At the DFT-r2SCAN level, interstitial O near the a-HfO2/a-In2O3 interface (d = 0.3 Å from interface 2 into a-HfO2, first shell: 1 Hf / 2 O (charge +2), 3 Hf (charge -2)) (remark: one site in one model; shallow levels aren't counted; includes a wider rearrangement of the stack; its depth differs with its charge) shows a stable charge state q at EF = EV (amorphous In2O3) of 0.00 e and a thermodynamically stable charge state for EF at the a-In2O3 CBM of -2 e.